Simulation summary

compound	symmetry	case	theory	remark	Bader charge of the P atom (defect charge +3) [e]
ordered AlSb0.75As0.25	P-43m, #215	P_i defect, an ordered alloy	r²SCAN+rVV10	the guest may have taken a host atom's site	-2.03